First-principles data

α-cristobalite SiO2(101) surface with 4.9 single silanol groups/nm², reaction O-H* + AlH3(NEtMe2) → O-AlH2(NEtMe2)* + H2 (first ligand exchange), A_cell = 1.63 nm² | r²SCAN+rVV10 | final length of the Al-O bond formed in the reaction: 1.72 Å
entrance-channel complex of the gas-phase WH2F4 + AlH3 → WH3F3 + AlH2F exchange reaction, singlet state | ωB97X-D3(BJ) | aluminum–fluorine distance for the bond that the reaction forms: 3.00 Å | Mayer bond order of the Al–F bond formed in the reaction: 0.00
one Ag adatom on Si(111):Cl (one Cl on each surface Si) | r²SCAN+rVV10 (remark: this method missed its lab check on barriers; may depend on the cell and k-mesh) | lowest-barrier direction's hop activation energy: 0.136 eV
initially bare Ge(100), with buckled dimers (p(2×2)), then modified (added HF: 1.6 per nm²), recoil ejection of F from the surface, kick along the outward normal to the F atom, which has 1 F-Ge bond to the surface and is outermost, 1.28 nm² cell at 0 K | HSE06 on r²SCAN geometries (remark: the same calculation in r2SCAN missed its lab check on differences between elements' cohesive energies) | energy required to fully detach neutral F without re-optimisation of any atomic positions: 4.72 eV
bare TiN(100), O atom (bonded to C and Si, and to Ti of the surface; O-C 1.42 Å, O-Si 1.71 Å, O-surface Ti 2.27 Å) of intact adsorbed Si(nPr)(OMe)3, coverage 0.56 per nm² | r²SCAN on r²SCAN+rVV10 geometries | Bader charge on O in the ground state: -1.39 e
3C-SiC (F-43m) with Pb on 3.12% of the C sites (1.5×10²¹ cm⁻³), periodic array of neutral dopants, at the undoped r2SCAN lattice, no spin-orbit coupling | TASK on r²SCAN geometries (remark: not checked against measurements; the valence band edge is ill-defined) | computed Ē_IB − E_VBM of the lowest in-gap impurity band: 0.74 eV | computed lower band edge of the lowest impurity band inside the band gap above the valence-band top: 0.57 eV | computed upper edge of the lowest impurity band in the forbidden gap relative to the valence-band top: 1.30 eV | percent occupancy of the lowest impurity band in the forbidden gap: 100 % | percentage of the lowest impurity band in the gap residing on Pb: 33 % | share of the lowest impurity band in the gap residing on Pb's neighboring atoms: 22 %
interstitial O near the interface of amorphous HfO2 on amorphous Al2O3, 0.3 Å into the amorphous Al2O3 from interface 2, bonded to 2 Al + 1 Hf at charge 0, bonded to 2 Al + 1 Hf at charge -2 | HSE06 hybrid DFT (remark: one site in one model; a metastable level; this method missed its lab check) | Fermi level above the amorphous HfO2 VBM at which charge states 0 and -1 have equal formation energy: 2.54 eV | energy from the 0/-1 transition level up to the amorphous HfO2 CBM: 3.01 eV | Fermi level above the amorphous Al2O3 VBM at which charge states 0 and -1 have equal formation energy: 2.31 eV | energy from the 0/-1 transition level up to the amorphous Al2O3 CBM: 3.13 eV
splitting of Si(OSiH3)(CH3)2–OSiH3 (a cluster mimicking low-k organosilica) at the Si–O bond by H3PO4 and H3O⁺ acting together in water, 3 extra waters included explicitly, relative to the preassociated etchant at 1 M, direct path without adduct, other than the lowest found | PBE0-D3(BJ)/SMD//B3LYP-D4 (remark: this method missed its lab check) | overall free-energy barrier ΔG‡ (25 °C, largest climb from the reactants or any earlier minimum): 95.3 kJ/mol
Ga-Zn-O in the amorphous phase (Ga:Zn at. ratio 2:1), O atom (neighbours Ga at 1.86 Å (which has 4 O), Ga at 1.89 Å (4 O), Ga at 1.90 Å (4 O)), quenched sample no. 8, free of defects, convolved with a 1 eV broadening function, energies calibrated on the observed peak of ZnO | r²SCAN with half a core hole (remark: not checked against measurements; a learned potential made the glass) | O K-edge absorption cross section at the 1st of 3 peaks: 0.79 Mb | maximum cross-section σ_max of O K-edge absorption peak 2 of 3: 1.78 Mb | O K-edge XANES peak cross-section (peak 3 of 3): 0.49 Mb
pristine anatase TiO2(101), C atom (bonded to 3 H and C; one of 2 alike) of intact adsorbed iPrOH, θ = 0.86 nm⁻² | r²SCAN on r²SCAN+rVV10 geometries | Bader charge on C in the ground state: 0.04 e | C Bader charge (core-hole state, incl. hole charge): -1.10 e | Bader electron gain ΔN of the adsorbate in response to core ionization (overestimates the transferred charge): 0.08 | spread of the C 1s initial-state shifts across like atoms (highest minus lowest): 0.26 eV
reaction HfHCpN* → HfCpN* + H* on Hf/N-terminated HfN(100) | RPBE//rev-vdW-DF2 | barrier height from the adsorbed reactant to the transition state: 1.28 eV
reaction Ir(CH2CHCH2)(CH2CCH2)* → Ir(CH2CHCH2)* + CH2CCH2* on Si-terminated IrSi(011) (axes b < a < c) precovered with 15.3 Si per nm², slab cell with a surface area of 1.57 nm² | rev-vdW-DF2 (remark: this method missed its lab check on clean surfaces' barriers; the surface itself rearranges; the saddle has no imaginary mode on a rigid slab; the layer is metastable; the saddle is mainly another motion than the bond's breaking) | barrier height from the adsorbed reactant to the transition state: 1.04 eV